{"formula": "Zn4STe2Se", "sg": "Pmm2", "xc": "r2SCAN", "formation energy from the elements [eV atom⁻¹]": -0.69}
{"formula": "SiGe", "sg": "P2_1", "xc": "PBE", "formation energy from the elements [eV atom⁻¹]": 0.02}
{"formula": "Ag7Mg", "sg": "P-6m2", "xc": "r2SCAN", "formation energy from the elements [eV atom⁻¹]": -0.06}
{"formula": "TaNbO5", "sg": "I4mm", "xc": "PBEsol", "formation energy from the elements [eV atom⁻¹]": -2.66}
{"formula": "Y4P2Se3", "sg": "P-6m2", "xc": "r2SCAN", "formation energy from the elements [eV atom⁻¹]": -1.62}
{"formula": "germanium monoselenide (GeSe)", "sg": "P6_3/mmc", "xc": "rev-vdW-DF2", "formation energy from the elements [eV atom⁻¹]": -0.17, "experimental value": "GeSe (Pnma): formation enthalpy = -50.3 kJ/mol, or -0.26066 eV/atom (298.15 K)"}
{"formula": "InAlAsBi", "sg": "Pm", "xc": "PBE+D3", "remark": "doubtful: it includes the strain energy of another functional's geometry", "formation energy from the elements [eV atom⁻¹]": -0.11}
{"formula": "La2ScAlO6", "sg": "P4/mmm", "xc": "PBEsol", "formation energy from the elements [eV atom⁻¹]": -3.38}
{"formula": "Na4LiH5", "sg": "I4/mmm", "xc": "PET-MAD-S 1.6 (machine-learned potential)", "formation energy from the elements [eV atom⁻¹]": -0.27}
{"formula": "WMo", "sg": "Cmme", "xc": "LDA", "formation energy from the elements [eV atom⁻¹]": 0.00}
{"formula": "TaNb3N4", "sg": "C2/m", "xc": "PBE", "formation energy from the elements [eV atom⁻¹]": -1.06}
{"formula": "TiTaS4", "sg": "P-3m1", "xc": "r2SCAN+rVV10", "formation energy from the elements [eV atom⁻¹]": -1.41}